DFT results

* one Ir adatom on the Ni(111) surface biaxially compressed by 1.5%: RPBE distance to the nearest Ni atom (at the easiest hop's saddle) 2.31 Å, height above the clean surface's outermost atom (at the easiest hop's saddle) 1.82 Å, Bader charge (at the easiest hop's saddle) -0.31 e, magnitude of its Hirshfeld spin moment (at the easiest hop's saddle) 1.52 μB